Calculated properties

Task: estimate the PBEsol on HSE06 geometries result for N on O's site next to N on O's site in rutile SnO2 (P42/mnm) (charge +2, spin 1, about C1 symmetry, nucleus: Sn with 4 O at 1.94 to 2.08 Å and 2 N at 2.12 to 2.41 Å, 2.12 Å from the atom with the most spin) (remark: the isotropic part lacks core polarization).
Answer: a_iso(¹¹⁹Sn) -288 MHz and axial component b of the tin-119 hyperfine tensor (A∥ = A_iso + 2b) -25.0 MHz